First-principles data

Task: estimate the LDA on r2SCAN+rVV10 geometries result for an unsupported (110) nanosheet comprising 6 cationic layers of t-Hf0.5Zr0.5O2 (P42/nmc) (indexed using lattice parameters 3.6, 3.6 and 5.2 Å, alternating planes of hafnium and zirconium, uptake of 2 HF per 26 Å² cell on each face) (remark: not checked against measurements).
Answer: bulk energy of the parent phase with respect to monoclinic P21/c bulk 84.7 meV per cation

Q: What does HSE06 on r2SCAN+rVV10 geometries give for an unsupported (112) nanosheet comprising 6 cationic layers of t-HfO2 (P42/nmc) (indexing cell: 3.6 × 3.6 × 5.2 Å, adsorbates: none, symmetry: constrained) (remark: not checked against measurements)?
A: The bulk energy of the parent phase with respect to monoclinic P21/c bulk is 154.7 meV per cation.

Task: estimate the LDA on r2SCAN+rVV10 geometries result for a freestanding ZrO2 membrane with (111) faces and 5 cation layers, derived from the polar oIII polymorph (Pca2_1) (polar axis along c, each face with 4 extra O in peroxide form per 46 Å² surface cell) (remark: not checked against measurements).
Answer: bulk energy of the parent phase with respect to monoclinic P21/c bulk 40.1 meV per cation and vacuum level of the positively polarized surface relative to the negatively polarized surface -1.10 eV